Computed values

DFT-r2SCAN run on amorphous Fe32B30Co26Zr12 (remark: a learned potential made the glass) finished: mass density ρ_m = 7.314 g/cc, average coordination number = 11.7, mean bond length = 2.470 Å, ΔE_form = -0.135 eV/atom
r2SCAN+rVV10 run on Si0.59B0.21Al0.15Ti0.05O1.82 glass (remark: a learned potential made the glass) finished: mass density ρ_m = 2.276 g/cc, elastic modulus = 58.1 GPa, ⟨CN_cation⟩ = 3.80, mean bond length = 1.609 Å, ΔE_form = -2.90 eV/atom
r2SCAN+rVV10 run on Ge0.7Si0.3Ox glass (remark: a learned potential made the glass) finished: mass density ρ_m = 3.345 g/cc, elastic modulus = 53.4 GPa, ⟨CN_cation⟩ = 4.04, mean bond length = 1.714 Å, ΔE_form = -2.08 eV/atom
r2SCAN+rVV10 run on amorphous Sn₁₁.₁Zr₉.₇Ga₈.₂In₆.₈O₆₄.₂ (remark: a learned potential made the glass) finished: mass density ρ_m = 6.081 g/cc, elastic modulus = 125 GPa, ⟨CN_cation⟩ = 5.70, mean bond length = 2.072 Å, ΔE_form = -2.36 eV/atom
r2SCAN+rVV10 run on aluminum yttrium strontium oxynitride glass (Y/(Al+Y+Sr) = 0.32, Sr/(Al+Y+Sr) = 0.14, N/(N+O) = 0.12) (remark: a learned potential made the glass) finished: mass density ρ_m = 4.063 g/cc, elastic modulus = 111 GPa, ⟨CN_cation⟩ = 5.21, mean bond length = 2.145 Å, ΔE_form = -3.17 eV/atom
r2SCAN+rVV10 run on amorphous As39Ge8Se46S7 (remark: a learned potential made the glass) finished: mass density ρ_m = 4.232 g/cc, elastic modulus = 16.3 GPa, average coordination number = 2.56, mean bond length = 2.410 Å, ΔE_form = -0.0675 eV/atom
r2SCAN+rVV10 run on Al0.68Y0.22Si0.1O1.55 glass (remark: a learned potential made the glass) finished: mass density ρ_m = 3.531 g/cc, elastic modulus = 123 GPa, ⟨CN_cation⟩ = 4.81, mean bond length = 1.942 Å, ΔE_form = -3.34 eV/atom
a learned potential run on Se0.83Si0.17 glass finished: ρ_mass = 3.599 g/cc, number density = 30.82 atoms/nm³, average coordination number = 2.342
r2SCAN+rVV10 run on amorphous In37Sn33Si30 oxide (remark: a learned potential made the glass) finished: mass density ρ_m = 5.399 g/cc, elastic modulus = 95.8 GPa, ⟨CN_cation⟩ = 5.25, mean bond length = 2.001 Å, ΔE_form = -2.12 eV/atom
DFT-r2SCAN run on non-crystalline Fe0.69B0.18Al0.08Hf0.05 (remark: a learned potential made the glass) finished: mass density ρ_m = 7.570 g/cc, average coordination number = 12.1, mean bond length = 2.521 Å, ΔE_form = -0.0444 eV/atom
r2SCAN+rVV10 run on Si0.8B0.2O1.9 glass (remark: a learned potential made the glass) finished: mass density ρ_m = 2.117 g/cc, elastic modulus = 52.4 GPa, ⟨CN_cation⟩ = 3.80, mean bond length = 1.579 Å, ΔE_form = -2.88 eV/atom
a learned potential run on silicon tantalum yttrium oxynitride glass (Ta/(Si+Ta+Y) = 0.28, Y/(Si+Ta+Y) = 0.14, N/(N+O) = 0.36) finished: ρ_mass = 4.724 g/cc, number density = 73.78 atoms/nm³, ⟨CN_cation⟩ = 4.699